Computed values

1. amorphous InGaZnO4 of low density (4.75 g/cm³), H atom (neighbours In at 1.86 Å (which has 4 O), In at 2.02 Å (5 O); nearest O at 2.77 and 2.82 Å) at an O vacancy holding one H (charge 0; as H on metal; the missing O was bonded to 2 In and 1 Ga; nearest metals Ga at 1.8 Å, In at 2.2 Å, In at 2.4 Å, Ga at 3.3 Å and Zn at 3.3 Å): DFT (r2SCAN) (remark: a learned potential made the glass; it may ionize in a larger cell; this form is never the stable one in HSE06) spin-up minus spin-down s-electron count in the atomic PAW sphere 0.013 electrons
2. (010) surface of YF3, ligand transfer F* + SiCl2(CH3)2 → Cl* + SiFCl(CH3)2, which hands Cl to a top Y atom (originally bonded to 8 F), 1.66 nm² cell: r²SCAN+rVV10 Cl-Y distance of the newly formed bond in the product 2.74 angstrom
3. second saddle point on the path by which F⁻ cleaves the Mo–O bond of the MoO3 model compound MoO2(OH)-OMoO2OH in water, 3 further explicit waters, etchant at 1 mol/L, a path on which the metal first binds the new group; at this point: Mo-O breaks: B3LYP-D4/C-PCM (remark: the vibrations don't confirm a saddle) length of the Mo–O bond to the leaving group 3.444 angstrom
4. gallium(III) nitride (GaN), lithium substituting for gallium, charge 0, spin 1, about Cs symmetry, nucleus: N with 3 Ga at 1.89 to 1.91 Å and 1 Li at 1.91 Å, 3.4 Å from the atom with the most spin, mean of 2 alike: PBEsol on HSE06 geometries ¹⁴N Fermi contact hyperfine constant 1.99 MHz, axial part b of the ¹⁴N hyperfine interaction (A∥ = a_iso + 2b) 2.00 MHz, e²Qq/h (¹⁴N) -1.69 MHz, site spin magnetisation (Voronoi-cell integration) 0.101 electrons
5. InEt3 adsorbed on hydroxylated α-Al2O3(0001), with 15.3 bridging OH per nm², coverage 0.73 per nm², intact: r²SCAN+rVV10 (remark: not checked against measurements) energy of adsorption, negative when adsorption is favorable -1.42 eV
6. tetragonal (P42/nmc) HfO2 with Er on 6.25% of the cation sites and compensating vacancies on 1.56% of the O sites, clamped to the polar phase's (111) plane at +2% biaxial strain, in its own lowest orientation, one quasi-random Hf30Er2O63 cell: DFT (LDA) (remark: the same calculation in r2SCAN+rVV10 missed its lab check; the tetragonal cell is distorted, and is tetragonal only on average) mean static relative permittivity at constant strain 26.7, out-of-plane static permittivity at fixed strain, fourfold axis about 55° from the film normal 23.4, smallest eigenvalue of the static εr tensor at zero strain change 19.9, second-largest principal static permittivity at constant strain 27.3, largest principal static dielectric constant at fixed strain 32.8
7. SiH3 adsorbate on a NiSi(111) slab with Ni/Si termination and 1.3 preadsorbed C5H5 per nm², 1.54 nm² cell: rev-vdW-DF2 (remark: this method missed its lab check on clean surfaces; the clean surface's cell may differ in width) change in E_ads with respect to the pristine surface (positive = less strongly bound) -0.04 eV
8. dissociation of gas-phase CBr3⁺ into CBr2⁺ and Br: ωB97M-V//ωB97X-D3(BJ) (remark: not checked against measurements) ΔE_diss(0 K) 3.26 eV
9. the gas-phase reaction Ni(dmap)2 + HF → NiF(dmap) + Hdmap, dmap: 1-dimethylamino-2-propoxo: transition-state theory on ωB97M-V//PBE0-D3(BJ) (remark: not checked against measurements; the saddle lies below the separated products; unsure, as CCSD(T) disagrees; a ground state's spin is unsure; spin-contaminated; the reactants first form a complex; the products need a change of spin; the barrier from the reactants' complex may be much higher) base-10 logarithm of the per-molecule reaction rate in s⁻¹ at 200 °C and p(co-reactant) = 100 Pa 6.1, base-10 logarithm of the per-molecule reaction rate in s⁻¹ at 300 °C and p(co-reactant) = 100 Pa 5.6, base-10 logarithm of the per-molecule reaction rate in s⁻¹ at 400 °C and p(co-reactant) = 100 Pa 5.2
10. dissociation step *W(CO)5 → *W(CO)4 + *CO on the (110) facet of W: r²SCAN+rVV10//rev-vdW-DF2 (remark: the same calculation in rev-vdW-DF2 missed its lab check) transition-state energy relative to the adsorbed reactant 0.26 eV
11. the gas-phase dissociation InMe(NCO) → InMe + NCO: B2GP-PLYP-D3(BJ)//ωB97X-D3(BJ) (remark: not checked against measurements) ΔE_diss(0 K) 2.69 eV
12. a-Si3N4 slab terminated by NH2 (4.3 nm⁻²) and NH (4.3 nm⁻²), reaction N-H* + Hf(MeCp)2Me2 → N-Hf(MeCp)2Me* + CH4 (Hf(MeCp)2Me2 = dimethylbis(methylcyclopentadienyl)hafnium) at a full inhibitor layer of acetic acid (bound by AcOH + NH2* → C2H3O2* + NH3; 4.3 per nm²), 1.16 nm² cell, gas at 10 Pa: transition-state theory on optB88-vdW//r²SCAN+rVV10 (remark: not checked against measurements; its edge-sharing tetrahedra may be unusually reactive; one patch of a glass that a learned potential made; the slab has a lower form; with estimated vibrations) log k (base 10, k in s⁻¹) for the surface reaction from the adsorbed state at 250 °C -14.4
13. (110) face of bare molybdenum, ordered monolayer of the alkyne C8H6 (R-C≡CH → RCC* + ½ H2, R = phenyl), 3.58 molecules per nm², 1 per cell: rev-vdW-DF2 average number of molecule–surface bonds 6 per molecule, mean C_ads–Mo_surf bond length 2.21 angstrom
14. Pd in place of one Si atom in the top plane of the Si-terminated C54-TiSi2(111) surface, axes a < b < c: BEEF-vdW on rescaled rev-vdW-DF2 geometries (remark: the same calculation in rev-vdW-DF2 missed its lab check on pure metals; the clean surface is partly reconstructed; metastable, as the impurity lies lower away from the site) ΔE_sub (Pd from Pd(s), Si to Si(s)) 0.25 eV, segregation energy E_seg with respect to the same type of site at a depth of 4.4 Å (negative if this site is favoured) -0.58 eV
15. gallia (Ga2O3) (C2/m), decohesion between adjacent (-111) planes, β-gallia-type structure, axes b < c < a, β = 104°, cut between atomic planes 0.30 Å apart, with O outermost on both sides: PBEsol on rescaled r²SCAN geometries (remark: not checked against measurements) relaxed work of separation W_sep in the 1×1 surface cell (both surfaces combined) 2.82 J/m2, unrelaxed work of separation (both surfaces combined) 3.97 J/m2, maximum traction under rigid separation (estimated at the r2SCAN peak-traction opening) 32.1 GPa
16. non-crystalline In–Ga–Zn oxide with [In]:[Ga]:[Zn] = 3:1:2, H atom (of a hydroxyl; nearest O at 0.995 and 1.72 Å; its O has Zn at 1.99 Å (which has 4 O), Zn at 2.04 Å (3 O), In at 2.40 Å (6 O)) at interstitial H (charge -1; as a hydroxyl; nearest metals Zn at 2.4 Å, Zn at 2.4 Å, Zn at 2.5 Å, In at 2.8 Å and In at 2.9 Å): HSE06 on r²SCAN geometries (remark: such values missed their lab check, which had only other elements; a learned potential made the glass; metals trap two of the electrons, and in HSE06 such forms are almost never as stable as charge +1) C_Q(²H) 0.207 MHz, quadrupolar asymmetry 0.00